Calculated properties

SG4 gives Cs₂InBr₃Cl₂ [Cm, #8] a heat of formation of -1.47 eV/atom. PBEsol gives the Y(Ba) defect in Ba₄BiSe₂ [I4₁/amd, #141] (1 out of 16) a DOS within ~0.4 eV of E_F of 0.692 states/eV per atom. r2SCAN predicts that ZnGe₂O₅ [C2/c, #15] has a m_e* of 0.28 m_0. r²SCAN+SOC gives the Cᵢ× defect in Ba₂Pd₆SiP [R3̄m, #166] (30-atom cell, μ_i = μ_i(pure element)) (remark: doubtful: it includes the strain energy of another functional's geometry) a defect formation enthalpy ΔH_f of 2.04 eV. PET-OMat-S (machine-learned potential) gives Zr₆IrBi₂ [P6̄2m, #189] a polycrystalline shear modulus in the Voigt-Reuss-Hill approximation of 43.99 GPa, a polycrystalline Young's modulus (Hill) of 115.7 GPa, a C11 of 159.5 GPa, a C12 of 78.00 GPa, a C13 of 82.53 GPa and a C33 of 135.2 GPa. HSE06 gives the Pd(Nb) defect (3-fold site) in Ba₅Nb₄O₁₅ [P3̄m1, #164] (1 out of 4) (remark: doubtful: it includes the strain energy of another functional's geometry) a ΔE_sub of 11.32 eV. HSE06 gives Sc₄Au₃Sn [R3̄m, #166] a DOS within ~0.2 eV of E_F of 0.380 states/eV per atom. PBEsol predicts that the Ag(Pd) defect in Zr₂PtPdAl₂ [P6̄m2, #187] (1 out of 6) has a DOS within ~0.4 eV of E_F of 0.605 states/eV per atom. r2SCAN gives Zr₂AuAg [I4/mmm, #139] a lattice parameter a of 4.303 Å, a lattice parameter c of 8.424 Å, a crystal density of 10.38 g/cc, an avg. NN distance r_NN of 3.010 Å and a shortest interatomic contact of 3.010 Å. r2SCAN gives RbInSeS [P2/m, #10] a m_e* of 0.20 m_0. HSE06+D3 predicts that a free-standing 2D crystal of AlCl₃ [R3̄, #148] (layer count 1) has an avg. NN distance r_NN of 2.321 Å, a height difference Δz between the highest and lowest atoms of 2.650 Å and a lattice parameter a of 5.952 Å. r²SCAN+D3(BJ)-ATM predicts that ordered Mg₀.₃₇₅Cd₀.₂₅Zn₀.₃₇₅Se [Pm, #6] has a computed widest band gap in the vicinity of the Fermi level of 1.874 eV and a computed highest occupied to lowest unoccupied eigenvalue gap of 1.874 eV. r2SCAN predicts that a Ru₃RhAl₄(110) slab [P4/mmm, #123] (4.2 Å thick film) has a surface energy σ of 2.54 J/m². HSEsol gives Ba₅Sb₄ [P2₁/c, #14] a computed widest band gap in the vicinity of the Fermi level of 0.683 eV and a computed highest occupied to lowest unoccupied eigenvalue gap of 0.683 eV. r²SCAN+D3(BJ)-ATM+SOC gives a zinc-blende ZnPo(110) slab (11.1 Å thick film) an EA of 3.75 eV. PBEsol+D3 predicts that a MgLaAgSi₂(100) slab [I4̄m2, #119] (4.2 Å thick film) has a DOS within ~0.2 eV of E_F of 0.494 states/eV per atom.